Calculated properties

orthorhombic Ac2HgIn [Pmma, orthorhombic] was studied in r2SCAN, harmonic, where its min ω_opt(Γ) (r2SCAN, < 0 if imaginary) equals 17 1/cm, its maximum Γ-point phonon frequency ω_max (r²SCAN, no non-analytic term correction) equals 118 1/cm, its ω_min at cell-doubling q-points (r2SCAN, negative if imaginary) equals 7 1/cm, its frequency of the leading phonon instability in r²SCAN (negative, 0 if no mode is unstable) equals 0 1/cm, its r²SCAN maximum phonon frequency ω_max equals 118 1/cm and its centre of gravity of the r²SCAN vibrational density of states equals 59 1/cm.
zirconium nickel tin half-Heusler was studied in r2SCAN, harmonic, where its min ω_opt(Γ) (r2SCAN, < 0 if imaginary) equals 197 1/cm, its maximum Γ-point phonon frequency ω_max (r²SCAN, no non-analytic term correction) equals 226 1/cm, its ω_min at cell-doubling q-points (r2SCAN, negative if imaginary) equals 98 1/cm, its frequency of the leading phonon instability in r²SCAN (negative, 0 if no mode is unstable) equals 0 1/cm, its r²SCAN maximum phonon frequency ω_max equals 256 1/cm and its centre of gravity of the r²SCAN vibrational density of states equals 175 1/cm.
Within r2SCAN, harmonic, tetragonal HgBeS2 [I-42d, tetragonal] is found to have a min ω_opt(Γ) (r2SCAN, < 0 if imaginary) of 46 1/cm, a maximum Γ-point phonon frequency ω_max (r²SCAN, no non-analytic term correction) of 522 1/cm, an ω_min at cell-doubling q-points (r2SCAN, negative if imaginary) of 31 1/cm, a frequency of the leading phonon instability in r²SCAN (negative, 0 if no mode is unstable) of 0 1/cm, a r²SCAN maximum phonon frequency ω_max of 567 1/cm and a centre of gravity of the r²SCAN vibrational density of states of 265 1/cm.
Within r2SCAN, harmonic, tetragonal ZrNiZn5 [P4/mmm, tetragonal] is found to have a min ω_opt(Γ) (r2SCAN, < 0 if imaginary) of 71 1/cm, a maximum Γ-point phonon frequency ω_max (r²SCAN, no non-analytic term correction) of 269 1/cm, an ω_min at cell-doubling q-points (r2SCAN, negative if imaginary) of -94 1/cm, a frequency of the leading phonon instability in r²SCAN (negative, 0 if no mode is unstable) of -94 1/cm and a r²SCAN maximum phonon frequency ω_max of 269 1/cm.
triclinic Pd4Ge [P-1, triclinic] was studied in r2SCAN, harmonic, where its min ω_opt(Γ) (r2SCAN, < 0 if imaginary) equals 66 1/cm, its maximum Γ-point phonon frequency ω_max (r²SCAN, no non-analytic term correction) equals 231 1/cm, its ω_min at cell-doubling q-points (r2SCAN, negative if imaginary) equals 18 1/cm, its frequency of the leading phonon instability in r²SCAN (negative, 0 if no mode is unstable) equals 0 1/cm, its r²SCAN maximum phonon frequency ω_max equals 236 1/cm and its centre of gravity of the r²SCAN vibrational density of states equals 136 1/cm.
Mg2RuGa [Fm-3m] was studied in r2SCAN, harmonic, where its min ω_opt(Γ) (r2SCAN, < 0 if imaginary) equals 98 1/cm, its maximum Γ-point phonon frequency ω_max (r²SCAN, no non-analytic term correction) equals 303 1/cm, its ω_min at cell-doubling q-points (r2SCAN, negative if imaginary) equals -59 1/cm, its frequency of the leading phonon instability in r²SCAN (negative, 0 if no mode is unstable) equals -59 1/cm and its r²SCAN maximum phonon frequency ω_max equals 325 1/cm.
Within r2SCAN, harmonic, triclinic Zr7Ta8WC16 [P-1, triclinic] is found to have a min ω_opt(Γ) (r2SCAN, < 0 if imaginary) of -27 1/cm, a maximum Γ-point phonon frequency ω_max (r²SCAN, no non-analytic term correction) of 694 1/cm, an ω_min at cell-doubling q-points (r2SCAN, negative if imaginary) of -33 1/cm, a frequency of the leading phonon instability in r²SCAN (negative, 0 if no mode is unstable) of -33 1/cm and a r²SCAN maximum phonon frequency ω_max of 694 1/cm.
Within r2SCAN, harmonic, A15 niobium-tin [Pm-3n, cubic] is found to have a min ω_opt(Γ) (r2SCAN, < 0 if imaginary) of 84 1/cm, a maximum Γ-point phonon frequency ω_max (r²SCAN, no non-analytic term correction) of 203 1/cm, an ω_min at cell-doubling q-points (r2SCAN, negative if imaginary) of 33 1/cm, a frequency of the leading phonon instability in r²SCAN (negative, 0 if no mode is unstable) of 0 1/cm, a r²SCAN maximum phonon frequency ω_max of 205 1/cm and a centre of gravity of the r²SCAN vibrational density of states of 142 1/cm.
Within r2SCAN, harmonic, hexagonal MnFeGa [P63/mmc, hexagonal] is found to have a min ω_opt(Γ) (r2SCAN, < 0 if imaginary) of 105 1/cm, a maximum Γ-point phonon frequency ω_max (r²SCAN, no non-analytic term correction) of 316 1/cm, an ω_min at cell-doubling q-points (r2SCAN, negative if imaginary) of 84 1/cm, a frequency of the leading phonon instability in r²SCAN (negative, 0 if no mode is unstable) of 0 1/cm, a r²SCAN maximum phonon frequency ω_max of 321 1/cm and a centre of gravity of the r²SCAN vibrational density of states of 187 1/cm.
monoclinic Zr5As2Te4 [C2/m, monoclinic] was studied in r2SCAN+rVV10, harmonic, where its min ω_opt(Γ) (r2SCAN, < 0 if imaginary) equals 59 1/cm, its maximum Γ-point phonon frequency ω_max (r²SCAN, no non-analytic term correction) equals 263 1/cm, its ω_min at cell-doubling q-points (r2SCAN, negative if imaginary) equals 39 1/cm, its frequency of the leading phonon instability in r²SCAN (negative, 0 if no mode is unstable) equals 0 1/cm, its r²SCAN maximum phonon frequency ω_max equals 265 1/cm and its centre of gravity of the r²SCAN vibrational density of states equals 145 1/cm.
orthorhombic SrNb8O14 [Pbam, orthorhombic] was studied in r2SCAN, harmonic, where its min ω_opt(Γ) (r2SCAN, < 0 if imaginary) equals 43 1/cm, its maximum Γ-point phonon frequency ω_max (r²SCAN, no non-analytic term correction) equals 749 1/cm, its ω_min at cell-doubling q-points (r2SCAN, negative if imaginary) equals 44 1/cm, its frequency of the leading phonon instability in r²SCAN (negative, 0 if no mode is unstable) equals 0 1/cm, its r²SCAN maximum phonon frequency ω_max equals 760 1/cm and its centre of gravity of the r²SCAN vibrational density of states equals 350 1/cm.
Within r2SCAN, harmonic, delta-hafnium nitride is found to have a min ω_opt(Γ) (r2SCAN, < 0 if imaginary) of 492 1/cm, a maximum Γ-point phonon frequency ω_max (r²SCAN, no non-analytic term correction) of 492 1/cm, an ω_min at cell-doubling q-points (r2SCAN, negative if imaginary) of 118 1/cm, a frequency of the leading phonon instability in r²SCAN (negative, 0 if no mode is unstable) of 0 1/cm, a r²SCAN maximum phonon frequency ω_max of 535 1/cm and a centre of gravity of the r²SCAN vibrational density of states of 313 1/cm.
Within r2SCAN, harmonic, rhombohedral ScWN3 [R3c, rhombohedral] is found to have a min ω_opt(Γ) (r2SCAN, < 0 if imaginary) of 161 1/cm, a maximum Γ-point phonon frequency ω_max (r²SCAN, no non-analytic term correction) of 961 1/cm, an ω_min at cell-doubling q-points (r2SCAN, negative if imaginary) of 85 1/cm, a frequency of the leading phonon instability in r²SCAN (negative, 0 if no mode is unstable) of 0 1/cm, a r²SCAN maximum phonon frequency ω_max of 961 1/cm and a centre of gravity of the r²SCAN vibrational density of states of 394 1/cm.
Within r2SCAN, harmonic, orthorhombic Sc3Co2Ge3 [Cmcm, orthorhombic] is found to have a min ω_opt(Γ) (r2SCAN, < 0 if imaginary) of 67 1/cm, a maximum Γ-point phonon frequency ω_max (r²SCAN, no non-analytic term correction) of 304 1/cm, an ω_min at cell-doubling q-points (r2SCAN, negative if imaginary) of 41 1/cm, a frequency of the leading phonon instability in r²SCAN (negative, 0 if no mode is unstable) of 0 1/cm, a r²SCAN maximum phonon frequency ω_max of 309 1/cm and a centre of gravity of the r²SCAN vibrational density of states of 190 1/cm.
Within r2SCAN+rVV10, harmonic, rhombohedral AgScSeS [R3m, rhombohedral] is found to have a min ω_opt(Γ) (r2SCAN, < 0 if imaginary) of 53 1/cm, a maximum Γ-point phonon frequency ω_max (r²SCAN, no non-analytic term correction) of 352 1/cm, an ω_min at cell-doubling q-points (r2SCAN, negative if imaginary) of 16 1/cm, a frequency of the leading phonon instability in r²SCAN (negative, 0 if no mode is unstable) of 0 1/cm, a r²SCAN maximum phonon frequency ω_max of 377 1/cm and a centre of gravity of the r²SCAN vibrational density of states of 165 1/cm.
rhombohedral Sr3Lu4O9 [R3, rhombohedral] was studied in r2SCAN, harmonic, where its min ω_opt(Γ) (r2SCAN, < 0 if imaginary) equals 76 1/cm, its maximum Γ-point phonon frequency ω_max (r²SCAN, no non-analytic term correction) equals 674 1/cm, its ω_min at cell-doubling q-points (r2SCAN, negative if imaginary) equals 43 1/cm, its frequency of the leading phonon instability in r²SCAN (negative, 0 if no mode is unstable) equals 0 1/cm, its r²SCAN maximum phonon frequency ω_max equals 676 1/cm and its centre of gravity of the r²SCAN vibrational density of states equals 273 1/cm.
B2 PdBe [Pm-3m, cubic] was studied in r2SCAN, harmonic, where its min ω_opt(Γ) (r2SCAN, < 0 if imaginary) equals 373 1/cm, its maximum Γ-point phonon frequency ω_max (r²SCAN, no non-analytic term correction) equals 373 1/cm, its ω_min at cell-doubling q-points (r2SCAN, negative if imaginary) equals 105 1/cm, its frequency of the leading phonon instability in r²SCAN (negative, 0 if no mode is unstable) equals 0 1/cm, its r²SCAN maximum phonon frequency ω_max equals 450 1/cm and its centre of gravity of the r²SCAN vibrational density of states equals 266 1/cm.
Within r2SCAN, harmonic, rhombohedral TaV2C2 [R-3m, rhombohedral] is found to have a min ω_opt(Γ) (r2SCAN, < 0 if imaginary) of 160 1/cm, a maximum Γ-point phonon frequency ω_max (r²SCAN, no non-analytic term correction) of 641 1/cm, an ω_min at cell-doubling q-points (r2SCAN, negative if imaginary) of 53 1/cm, a frequency of the leading phonon instability in r²SCAN (negative, 0 if no mode is unstable) of 0 1/cm, a r²SCAN maximum phonon frequency ω_max of 715 1/cm and a centre of gravity of the r²SCAN vibrational density of states of 390 1/cm.
Within r2SCAN, harmonic, Hf2GeN [P63/mmc] is found to have a min ω_opt(Γ) (r2SCAN, < 0 if imaginary) of 63 1/cm, a maximum Γ-point phonon frequency ω_max (r²SCAN, no non-analytic term correction) of 526 1/cm, an ω_min at cell-doubling q-points (r2SCAN, negative if imaginary) of 40 1/cm, a frequency of the leading phonon instability in r²SCAN (negative, 0 if no mode is unstable) of 0 1/cm, a r²SCAN maximum phonon frequency ω_max of 528 1/cm and a centre of gravity of the r²SCAN vibrational density of states of 227 1/cm.
tetragonal BaCu6P2 [P4/mmm, tetragonal] was studied in r2SCAN, harmonic, where its min ω_opt(Γ) (r2SCAN, < 0 if imaginary) equals 39 1/cm, its maximum Γ-point phonon frequency ω_max (r²SCAN, no non-analytic term correction) equals 324 1/cm, its ω_min at cell-doubling q-points (r2SCAN, negative if imaginary) equals 22 1/cm, its frequency of the leading phonon instability in r²SCAN (negative, 0 if no mode is unstable) equals 0 1/cm, its r²SCAN maximum phonon frequency ω_max equals 331 1/cm and its centre of gravity of the r²SCAN vibrational density of states equals 166 1/cm.
Within r2SCAN+rVV10, harmonic, tetragonal NaIn3As2Se2 [P-4m2, tetragonal] is found to have a min ω_opt(Γ) (r2SCAN, < 0 if imaginary) of 36 1/cm, a maximum Γ-point phonon frequency ω_max (r²SCAN, no non-analytic term correction) of 236 1/cm, an ω_min at cell-doubling q-points (r2SCAN, negative if imaginary) of 10 1/cm, a frequency of the leading phonon instability in r²SCAN (negative, 0 if no mode is unstable) of 0 1/cm, a r²SCAN maximum phonon frequency ω_max of 245 1/cm and a centre of gravity of the r²SCAN vibrational density of states of 142 1/cm.
Within r2SCAN, harmonic, tetragonal Nb3Si [I-4, tetragonal] is found to have a min ω_opt(Γ) (r2SCAN, < 0 if imaginary) of 63 1/cm, a maximum Γ-point phonon frequency ω_max (r²SCAN, no non-analytic term correction) of 403 1/cm, an ω_min at cell-doubling q-points (r2SCAN, negative if imaginary) of 43 1/cm, a frequency of the leading phonon instability in r²SCAN (negative, 0 if no mode is unstable) of 0 1/cm, a r²SCAN maximum phonon frequency ω_max of 403 1/cm and a centre of gravity of the r²SCAN vibrational density of states of 210 1/cm.
Within r2SCAN, harmonic, tetragonal La8Rh5Cu [I-4, tetragonal] is found to have a min ω_opt(Γ) (r2SCAN, < 0 if imaginary) of 42 1/cm, a maximum Γ-point phonon frequency ω_max (r²SCAN, no non-analytic term correction) of 140 1/cm, an ω_min at cell-doubling q-points (r2SCAN, negative if imaginary) of 28 1/cm, a frequency of the leading phonon instability in r²SCAN (negative, 0 if no mode is unstable) of 0 1/cm, a r²SCAN maximum phonon frequency ω_max of 142 1/cm and a centre of gravity of the r²SCAN vibrational density of states of 82 1/cm.
Within r2SCAN, harmonic, triclinic Tm7TiTa8C16 [P-1, triclinic] is found to have a min ω_opt(Γ) (r2SCAN, < 0 if imaginary) of 85 1/cm, a maximum Γ-point phonon frequency ω_max (r²SCAN, no non-analytic term correction) of 714 1/cm, an ω_min at cell-doubling q-points (r2SCAN, negative if imaginary) of 65 1/cm, a frequency of the leading phonon instability in r²SCAN (negative, 0 if no mode is unstable) of 0 1/cm, a r²SCAN maximum phonon frequency ω_max of 714 1/cm and a centre of gravity of the r²SCAN vibrational density of states of 352 1/cm.